Calculated properties

[HSE06 on r2SCAN geometries] non-crystalline InGaZnO4, Ga atom (bonded to 5 O at 1.84 to 2.08 Å), defect-free, quenched sample 6 (remark: such values missed their lab check; a learned potential made the glass): quadrupole coupling C_Q of ⁷¹Ga = 14.4 MHz